First-principles data

Compound, Space group, Case, Method, Result, expt.
cubic HfAuGa, F-43m, -, PET-OMat-S (machine-learned potential), lowest optical phonon at the zone centre (negative if imaginary) 151.4 cm⁻¹, -
Ba4La2AlInO2, I4/mmm, -, MACE-MPA-0 (machine-learned potential), lowest optical phonon at the zone centre (negative if imaginary) -94.14 cm⁻¹, -
rhombohedral La2PbTiO6, R-3, -, MACE-MPA-0 (machine-learned potential), lowest optical phonon at the zone centre (negative if imaginary) 47.25 cm⁻¹, -
orthorhombic Cd3SnS2Se2, Cmmm, -, rev-vdW-DF2, lowest optical phonon at the zone centre (negative if imaginary) 30.55 cm⁻¹, -
trigonal LaYCN2O2, P3m1, at a pressure of 20 GPa, GGA-PBEsol, lowest optical phonon at the zone centre (negative if imaginary) 95.93 cm⁻¹, -
monoclinic Al2Si2O7, C2/m, -, SevenNet-0 (machine-learned potential), lowest optical phonon at the zone centre (negative if imaginary) 55.47 cm⁻¹, -
tetragonal Ba2Ag2SeTeF2, P4mm, biaxially strained by +3% in the (100) plane, r²SCAN, lowest optical phonon at the zone centre (negative if imaginary) 31.38 cm⁻¹, -
Sn4PbGeSi2, Cm, -, r²SCAN, lowest optical phonon at the zone centre (negative if imaginary) 23.90 cm⁻¹, -
CuAg, Pmmn, -, LDA, lowest optical phonon at the zone centre (negative if imaginary) 76.99 cm⁻¹, -
orthorhombic HfTa3CN3, Amm2, -, GGA-PBEsol, lowest optical phonon at the zone centre (negative if imaginary) 85.38 cm⁻¹, -
monoclinic Sc2Hf2O7, C2/m, -, HSE, lowest optical phonon at the zone centre (negative if imaginary) 47.10 cm⁻¹, -
orthorhombic KLiCu2Br4, I222, -1% [010] uniaxial strain, HISS, lowest optical phonon at the zone centre (negative if imaginary) 32.22 cm⁻¹, -
SrGaAlSe4, P4/nbm, -, r2SCAN+D3(BJ), lowest optical phonon at the zone centre (negative if imaginary) 50.25 cm⁻¹; mean electronic relative permittivity 5.476; long-wavelength refractive index (mean over directions) 2.340; birefringence (extraordinary less ordinary index) 0.247, -
ZrO2, Pca21, -0.5% biaxial strain in the (010) plane, r²SCAN, lowest optical phonon at the zone centre (negative if imaginary) 122.5 cm⁻¹; mean electronic relative permittivity 5.044; long-wavelength refractive index (mean over directions) 2.246, "unstrained ZrO2 (phase not stated): electronic permittivity 4.8 (from refractive index squared), refractive index 2.19 (average index)"
Cu5InGe, P4/mmm, -, GGA-PBEsol, lowest optical phonon at the zone centre (negative if imaginary) 64.01 cm⁻¹, -
monoclinic Li4TeSeS4, C2/m, -, GGA-PBEsol, lowest optical phonon at the zone centre (negative if imaginary) -72.76 cm⁻¹; mean electronic relative permittivity 11.35; long-wavelength refractive index (mean over directions) 3.369, -